First-principles data

Compound & Symmetry & Case & Theory & Remark & Result & experimental value \\
\hline
BiTeF & P6_3mc, hexagonal & - & SOGGA & - & wavenumber of the lowest-lying optical phonon at the Brillouin zone centre (negative if imaginary) 11.98 cm^-1; average high-frequency dielectric constant 9.984; orientationally averaged refractive index in the long-wavelength limit 3.160 & - \\
ZnMg3O4 & P-43m, cubic & at 4 GPa & r2SCAN & - & isotropic average of the lattice thermal conductivity tensor at 300 K 44.22 W/m·K; isotopically pure lattice thermal conductivity κ_pure at 300 K, averaged over x, y and z 48.28 W/m·K & - \\
PbSn2Pt3 & R32, rhombohedral & - & r²SCAN+rVV10 & - & electronic DOS in a window of about ±0.4 eV centered on the Fermi energy 0.376 states/eV per atom & - \\
Rb2KCsTe2 & P-3m1, trigonal & - & vdW-DF & - & bulk modulus 15 GPa & - \\
Al4In2AsP3Sb2 & C2, monoclinic & - & TPSS & - & direction-averaged hole mass mh (harmonic mean) 0.317 m_0 & - \\
AuGaSiSe4 & I-4 & - & PBEsol & - & formation energy from the elements -0.35 eV/atom & - \\
SnInSb & P3m1, trigonal & +0.75% uniaxial strain along [0001] & PBEsol & - & volume 28.5 Å3/atom & - \\
Sn5RhCa & P4/mmm, tetragonal & - & r2SCAN & - & electronic DOS in a window of about ±0.2 eV centered on the Fermi energy 0.326 states/eV per atom & - \\
PbCdSeTe & P3m1, trigonal & - & PBEsol & - & conduction-band effective mass 0.23 m_0 & - \\
Zr2Lu3N4 & P-3m1, trigonal & - & HSE06 & - & electronic DOS in a window of about ±0.2 eV centered on the Fermi energy 0.310 states/eV per atom & - \\
Sc2CsF7 & Cmmm, orthorhombic & - & optB88-vdW & - & direction-averaged hole mass mh (harmonic mean) 2.844 m_0 & - \\
VMo & Cmmm & - & RPA@r²SCAN & - & formation energy from the elements -0.08 eV/atom & - \\
Ga3AlAg6Eu2 & P-6m2, hexagonal & - & HSE06 & - & formation energy from the elements -0.24 eV/atom & - \\
LiNaLa2Sr2S2Se4 & Amm2, orthorhombic & - & HSE06 & doubtful: it includes the strain energy of another functional's geometry & mixing enthalpy with respect to Cmcm SrLaNaSSe2 and Cmcm SrLaLiSSe2 0.966 meV per atom & - \\
VBaSbO6 & P312, trigonal & - & MS1 & - & formation energy from the elements -2.32 eV/atom & - \\
AlGa5P2As4 & R3, rhombohedral & +1.2% uniaxial strain along [1-100] & GAM & - & volume 23.4 Å3/atom & - \\
Sn3Ge2 & Imm2, orthorhombic & - & HSE06 & - & formation energy from the elements 0.06 eV/atom & - \\
GaAlAu2S4 & I-4, tetragonal & - & OFR2 & - & direction-averaged hole mass mh (harmonic mean) 0.322 m_0 & - \\
NbW2Sb & P4_2/mmc, tetragonal & - & SCAN & - & electronic DOS in a window of about ±0.2 eV centered on the Fermi energy 0.511 states/eV per atom & - \\
GaTaO4 (gallium orthotantalate) & F-43m, cubic & - & PBEsol & without LO-TO splitting & highest phonon wavenumber at q = 0 (without LO–TO splitting) 1039 cm^-1 & - \\
Ba2Sb & I4/mmm & -1.5% uniaxial strain along [110] & r2SCAN & - & a 5.210 Å; lattice constant c 19.08 Å; D_calc 5.084 g/cm^3; average distance from each atom to its closest neighbor 3.581 Å; shortest Ba–neighbor distance in the first coordination shell 3.548 Å; maximum first-shell bond length around barium 3.819 Å & unstrained Ba2Sb (La2Sb type, I4/mmm): a = 5.22, c = 18.46 Å (X-ray diffraction), density 5.23 g/cm³ (X-ray diffraction) \\
Nb3W2TiC3 & R3, rhombohedral & - & HSE06 & - & calculated electronic band gap 0.00 eV & - \\
SnGaAgSc & Pmmm, orthorhombic & - & HSE06 & - & formation energy from the elements -0.40 eV/atom & - \\
GaRbGeBrCl5 & P1, triclinic & - & PBEsol & - & a 6.491 Å; unit cell dimension b 6.704 Å; lattice constant c 7.155 Å; D_calc 2.950 g/cm^3; average distance from each atom to its closest neighbor 2.502 Å & - \\